With RPBE//rev-vdW-DF2, we obtain for adsorbed C6H6 on the (321) surface of molybdenum (in-plane cell area 1.11 nm²) (remark: not checked against measurements) a mean adsorption energy per adsorbate (negative if bound) (0.9 per nm²) of -0.96 eV, a mean adsorption energy per adsorbate (negative if bound) (1.8 per nm²) of -0.92 eV, a mean adsorption energy per adsorbate (negative if bound) (2.7 per nm²) of -0.31 eV and a mean adsorption energy per adsorbate (negative if bound) (3.6 per nm²) of 0.37 eV. Calculations on adsorbed NO on the (10-15) surface of ruthenium (in-plane cell area 1.35 nm²) with optB88-vdW//rev-vdW-DF2 yield a mean adsorption energy per adsorbate (negative if bound) (11.8 per nm²) of -2.61 eV, a mean adsorption energy per adsorbate (negative if bound) (13.3 per nm²) of -2.45 eV, a mean adsorption energy per adsorbate (negative if bound) (14.8 per nm²) of -2.31 eV and a mean adsorption energy per adsorbate (negative if bound) (17.7 per nm²) of -1.88 eV. With rev-vdW-DF2, we obtain for adsorbed CO on the (111) surface of iridium (in-plane cell area 1.03 nm²) a mean adsorption energy per adsorbate (negative if bound) (1.0 per nm²) of -2.18 eV, a mean adsorption energy per adsorbate (negative if bound) (3.9 per nm²) of -2.17 eV, a mean adsorption energy per adsorbate (negative if bound) (5.8 per nm²) of -2.11 eV, a mean adsorption energy per adsorbate (negative if bound) (7.8 per nm²) of -2.04 eV, a mean adsorption energy per adsorbate (negative if bound) (9.7 per nm²) of -1.94 eV and a mean adsorption energy per adsorbate (negative if bound) (11.6 per nm²) of -1.81 eV.